the ordered Ga$_{1.5}$Al$_{0.5}$NAs (010) surface in Cm (3.5 Å film) was studied in HSE06 hybrid DFT, where its calculated lowest direct band-gap energy E$_{dir}$ equals 3.119 eV.

Within HSE06 hybrid DFT, a neutral Cd monovacancy (V$_{Cd}$) (site 3 of 3) in ordered Mg$_{0.25}$Cd$_{0.75}$S$_{0.75}$Se$_{0.25}$ in P3m1 (32-atom cell) (remark: doubtful: the moment doesn't fit the electron count, so bands are partly filled on this k-mesh) is found to have a calculated largest energy gap near the Fermi level of 1.653 eV, a calculated E$_{gap}$ (HOMO-LUMO) of 0.000 eV, a net magnetic moment of the simulation cell (spin only) of 1 μB and a maximum atom-resolved spin moment of 0.217 μB.

Within PBEsol+DMFT, Cr$_2$MnGeTe$_6$ in R3 is found to have a maximum PM-phase persistent d-shell moment of 3.329 μB and a highest instantaneous on-site magnetic moment of the d electrons of 3.561 μB.

A (101) film of Hf2Ni2Ga (about 12 Å thick (on the ordered crystal's own axes)) was studied in HSE06 hybrid DFT, where its calculated bandgap equals 0.0 eV.